First-principles data

Pt3S2Se4 (P-3m1) was studied in PET-OMAD-S (machine-learned potential) (remark: doubtful: it includes the strain energy of another functional's geometry), where its ΔHf equals -0.40 eV per atom.
Within DFT (PBE), Sc2AlBi3 (P-6m2) is found to have a DOS within ~0.2 eV of EF of 0.357 states/eV per atom.